Computed values

* diamond cubic Si, V_Si-C_Si pair, charge +1, spin 1/2, about C3v symmetry, nucleus: Si with 4 Si at 2.35 to 2.36 Å, 5.55 Å from the atom with the most spin, mean of 3 alike: r2SCAN on HSE06 geometries (remark: sensitive to the k-mesh) Voronoi atomic spin population ρ 0.013 electrons
* 4H-SiC, Fe_Si, 4H polytype, charge +2, spin 1, on the hexagonal site of Si, about C3v symmetry, nucleus: C with 1 Fe at 1.91 Å and 3 Si at 1.92 to 1.93 Å, 1.91 Å from the atom with the most spin: r2SCAN on HSE06 geometries (remark: may be spin-contaminated) Voronoi atomic spin population ρ -0.045 electrons